- a-Ga-Zn-O (cation ratio Ga:Zn = 1:1), O vacancy (charge +1; the missing O was bonded to 1 Ga and 2 Zn; nearest metals Zn at 1.6 Å, Zn at 2.0 Å, Ga at 2.8 Å, Ga at 3.2 Å and Ga at 3.4 Å): DFT-HSE06 (remark: not checked against measurements; a learned potential made the glass) energy of charge state q minus the mean energy of states q−1 and q+1 (q is never stable when positive) 0.78 eV
- amorphous InGaZnO4, O vacancy (charge +1; the missing O was bonded to 3 In and 1 Zn; nearest metals In at 1.8 Å, Zn at 1.9 Å, In at 2.5 Å, In at 2.6 Å and Ga at 3.5 Å): DFT-HSE06 (remark: not checked against measurements; a learned potential made the glass) energy of charge state q minus the mean energy of states q−1 and q+1 (q is never stable when positive) 0.80 eV
- amorphous In-Ga-Zn oxide (In:Ga:Zn = 1:4:1), O vacancy (charge +1; the missing O was bonded to 3 Ga; nearest metals Ga at 1.8 Å, Ga at 2.0 Å, Ga at 2.2 Å, Ga at 3.1 Å and Zn at 3.1 Å): DFT-HSE06 (remark: not checked against measurements; a learned potential made the glass; it may ionize in a larger cell) energy of charge state q minus the mean energy of states q−1 and q+1 (q is never stable when positive) 0.60 eV
- non-crystalline In–Ga–Zn oxide with [In]:[Ga]:[Zn] = 1:1:2, O vacancy holding one H (charge 0; as H on metal; the missing O was bonded to 3 In and 1 Zn; nearest metals Zn at 1.9 Å, In at 2.2 Å, In at 2.8 Å, In at 3.4 Å and Zn at 3.8 Å): DFT-HSE06 (remark: not checked against measurements; a learned potential made the glass) energy of charge state q minus the mean energy of states q−1 and q+1 (q is never stable when positive) 1.08 eV